Calculated properties

## NbPb<sub>2</sub> (Fddd)
PBEsol results
cell volume per atom: 24 Å3/atom

## YScTa<sub>2</sub>Ir<sub>4</sub>SbP<sub>3</sub> (Pm)
PET-OMAD-S (machine-learned potential) results
cell volume per atom: 18 Å3/atom

## Cs<sub>2</sub>MgCl<sub>4</sub> (I4/mmm)
PBEsol results
K<sub>0</sub>: 21 GPa

## ordered In<sub>0.6</sub>Ga<sub>0.4</sub>P (I-4m2)
r2SCAN results
cell volume per atom: 23 Å3/atom

## ordered Ge<sub>2</sub>SbTe<sub>2.5</sub>Se<sub>0.5</sub> (Pm)
HSE06 results
remark: doubtful: it includes the strain energy of another functional's geometry
ΔH<sub>mix</sub> relative to Ge<sub>2</sub>SbSe<sub>3</sub> (P21/m) and Ge<sub>2</sub>SbTe<sub>3</sub> (P21/m): 0.068 meV per atom

## Y2Pd12BiSb (I4/mmm)
PET-OMAD-S (machine-learned potential) results
cell volume per atom: 16 Å3/atom

## Ga4TeSe2S (Pm)
r2SCAN results
direction-averaged hole mass m<sub>h</sub> (harmonic mean): 0.350 mₑ

## Cr<sub>3</sub>GaC<sub>2</sub> (P6<sub>3</sub>/mmc), neutral Cr monovacancy (V<sub>Cr</sub>) (6-fold site), 48-atom cell
r2SCAN results
mean outward relaxation of the nearest neighbours around the defect: 0.056 Å
maximum atomic displacement in the host lattice: 0.076 Å

## Zr<sub>3</sub>Ir<sub>2</sub>NiZnAl<sub>2</sub> (Cm), Hf-on-Zr substitution (Hf<sub>Zr</sub>) (site 1 of 2), 1 in 9
PET-OMAD-S (machine-learned potential) results
ΔE<sub>sub</sub>: 0.0 eV

## ScRu3Sn2 (P-3m1), neutral Sn vacancy (site 2 of 3), 36-atom cell, from the pure elements
r²SCAN-L results
remark: doubtful: it includes the strain energy of another functional's geometry
formation energy E<sub>f</sub>: 2.9 eV

## hexagonal La2O2S (P-3m1)
PBEsol results
calculated E<sub>g</sub>: 3.0 eV

## Co<sub>5</sub>Pt<sub>4</sub>, (110) film, about 11 Å thick ({100} on the underlying cubic axes), with Ni for the outermost Co
r2SCAN results
density of states within about 0.2 eV of the Fermi energy: 0.972 states/eV per atom
spin polarisation of the electronic states near the Fermi level: -68.43 %
max. atomic spin moment m<sub>s</sub>: 2.110 μ_B

## Sr2RhZn (R3m), (11-20) surface, 4.3 Å film
BLYP results
calculated E<sub>g</sub>: 0.0 eV

## (100) Y<sub>2</sub>Pd<sub>2</sub>Au surface (P4/mbm), 3.7 Å film
LDA results
work function Φ: 4.0 eV

## (110) CuBO<sub>2</sub> surface (I-42d), 9.1 Å film
LDA results
remark: doubtful: it includes the strain energy of another functional's geometry
γ<sub>surf</sub>: 0.9 J/m²

## wolframite-type MgWO4 (P2/c), (001) surface, 4.9 Å film
PET-OMat-S (machine-learned potential) results
γ<sub>surf</sub>: 1.0 J/m²

## Ag<sub>2</sub>WSe<sub>4</sub>, Nb-on-W substitution (Nb<sub>W</sub>) in a sheet, 1 in 4
N12-SX results
calculated widest gap in the density of states around E<sub>F</sub>: 1.473 eV
max. atomic spin moment m<sub>s</sub>: 0.067 μ_B

## Fe<sub>5</sub>Sn (P-3m1)
HISS results
total magnetic moment per atom: 2.4 μB per atom

## K<sub>2</sub>Cu<sub>3</sub>Se<sub>4</sub>O<sub>12</sub> (P-1), neutral O monovacancy (V<sub>O</sub>) (site 3 of 6), 42-atom cell, from the pure elements
PBEsol results
remark: doubtful
formation energy E<sub>f</sub>: 1.5 eV

## Tl<sub>3</sub>OAt (P6<sub>3</sub>/mmc), neutral H interstitial defect (H<sub>i</sub>), 30-atom cell
PBEsol results
calculated HOMO-LUMO gap: 0.039 eV

## VMoMnFeAl (R3m), neutral Mn vacancy, 35-atom cell
r2SCAN results
density of states within about 0.4 eV of the Fermi energy: 0.624 states/eV per atom

## Ru<sub>2</sub>RhCo<sub>3</sub>Al<sub>6</sub> (Pm), neutral Al on the Ru site (Al<sub>Ru</sub>) (site 1 of 2), 36-atom cell
r²SCAN+rVV10 results
density of states within about 0.4 eV of the Fermi energy: 0.290 states/eV per atom

## CaRuSn, (100) film, about 9 Å thick (on the ordered crystal's own axes), with Sr for the outermost Ca
HISS results
density of states within about 0.2 eV of the Fermi energy: 0.335 states/eV per atom

## (11-20) YZrPSe surface (R3m), 5.7 Å film
r2SCAN results
work function Φ: 3.2 eV

## CsLiCdTe2 (I-4m2), Rb substituting for Cs, 1 in 9
r²SCAN+SOC results
remark: doubtful: it includes the strain energy of another functional's geometry
ΔE<sub>sub</sub>: 0.2 eV

## Au<sub>2</sub>Ag (I4/mmm), neutral B interstitial defect (B<sub>i</sub>), 27-atom cell
r2SCAN results
maximum atomic displacement in the host lattice: 0.138 Å

## Al<sub>7</sub>P<sub>3</sub>AsSb<sub>3</sub> (R3m)
r²SCAN+D3(BJ) results
calculated widest gap in the density of states around E<sub>F</sub>: 0.504 eV
calculated HOMO-LUMO gap: 0.504 eV

## C15 NbCr2 (Fd-3m), Sn substituting for Nb, 1 in 8
MACE-MPA-0 (machine-learned potential) results
ΔE<sub>sub</sub>: 0.2 eV

## ordered In<sub>0.5</sub>Ga<sub>0.5</sub>S<sub>0.75</sub>Se<sub>0.25</sub> (Cm)
PET-MAD-S 1.6+D3(BJ) (machine-learned potential) results
lowest ω<sub>opt</sub>(Γ) (< 0 if imaginary): 50.30 cm-1

## Sr<sub>2</sub>BiNbO<sub>6</sub> (R3), neutral native O interstitial (O<sub>i</sub>), 30-atom cell, from the pure elements
r2SCAN results
formation energy E<sub>f</sub>: 0.3 eV

## Au5Ag (P4/mmm), Pt substituting for Ag, 1 in 4
LDA results
density of states within about 0.4 eV of the Fermi energy: 0.291 states/eV per atom

## (11-20) CaCu<sub>2</sub>Si surface (R-3m), 4.1 Å film
PBEsol results
calculated E<sub>g</sub>: 0.0 eV